Computed values

We ran r²SCAN on Ti₄Co₃ [No. 176] and found that its N(E) within ~0.4 eV of EF is 0.627 states/eV per atom. We ran HSE on Ba₂Sr₄Te₅S [No. 2] and found that its volume per atom is 38 Å3/atom. When Ag₂Cu₇ [No. 71] is calculated with EAM (force field), the volume per atom is 13 Å3/atom. When AgSn5Sb4 [I4/mmm] is calculated with GGA-PBEsol (remark: without LO-TO splitting), the ω_max(Γ) is 142 cm-1. We ran TASK on AlBN₂(100) surface [No. 115] (7.0 Å film) and found that its E_vac − E_CBM is 2.0 eV. When a neutral Al-on-Ga antisite defect (AlGa) (next to 1 Al and 1 Ga) in La₃Ga₃Al [No. 2] (28-atom cell) is calculated with HSE, the N(E) within ~0.4 eV of EF is 0.538 states/eV per atom. When BeCd₃S₂Te₂(112̄0) surface [No. 160] (10.5 Å film) is calculated with r2SCAN+D4, the E_vac − E_CBM is 3.9 eV. When P substituting for S (site 1 of 2) in Cu2Al2S3Te [C2] (1 in 12) is calculated with GGA-PBEsol, the calculated width of the largest electronic gap close to EF is 0.902 eV and the calculated HOMO-LUMO gap is 0.000 eV. When Li substituting for Cu in Ti5Cu [Cmmm] (1 in 6) is calculated with HSE, the ΔE_sub is 1.2 eV. When IrNi₅(010) surface [No. 38] (3.8 Å film) is calculated with r²SCAN, the surface energy σ is 2.4 J/m^2. We ran r²SCAN on SrPd₂Ga(101̄0) surface [No. 194] (7.5 Å film) and found that its surface energy σ is 1.2 J/m^2. When NiCr₂S₄(001) surface [No. 12] (10.3 Å film) is calculated with GGA-PBEsol, the mean nearest-neighbour distance is 2.173 angstrom, the film thickness measured between the outermost atomic centers is 9.659 angstrom and the smallest interatomic separation is 2.065 angstrom. When Sc₃Ru₂NiSn₃ [No. 189] is calculated with PET-OMat-S (machine-learned potential), the E_form is -0.6 eV/atom. We ran r²SCAN on BaPt3 [R-3m] and found that its a-axis lattice constant is 4.575 angstrom and its lattice parameter c is 16.30 angstrom. We ran MACE-MPA-0 (machine-learned potential) on Ti₈Ge₄AlSnPb₂ [No. 12] and found that its volume per atom is 19 Å3/atom. When Sc₄TiN₅(110) surface [No. 139] (6.6 Å film) is calculated with optB88-vdW, the N(E) within ~0.2 eV of EF is 0.177 states/eV per atom. We ran HSEsol on a sheet of PdZrWSe6 [Cm] (2 layers) and found that its N(E) within ~0.2 eV of EF is 0.171 states/eV per atom. We ran rVV10 on a sheet of MnTe₂ [No. 164] (1 layer) and found that its vacuum work function is 4.7 eV. We ran r²SCAN on SrAu₆Ge(112̄0) surface [No. 166] (10.3 Å film) and found that its N(E) within ~0.2 eV of EF is 0.286 states/eV per atom. When V₆IrGe [No. 200] is calculated with r2SCAN+SOC, the N(E) within ~0.4 eV of EF is 0.937 states/eV per atom. We ran PET-MAD-S 1.6 (machine-learned potential) on NaCa₃Ta₄N₈ [No. 166] and found that its volume per atom is 12 Å3/atom. We ran r²SCAN on Ir₈Rh(100) surface [No. 139] (16.2 Å film) and found that its mean nearest-neighbour distance is 2.648 angstrom, its film thickness measured between the outermost atomic centers is 14.66 angstrom and its smallest interatomic separation is 2.592 angstrom. When a (001) film of ordered ScTa₀.₅Nb₀.₅Ge (about 15 Å thick) is calculated with r²SCAN, the vacuum work function is 2.5 eV. We ran HSE on a neutral Ti-on-Hf antisite defect (TiHf) in HfTi₆Sn₄ [No. 166] (44-atom cell) and found that its N(E) within ~0.4 eV of EF is 0.703 states/eV per atom.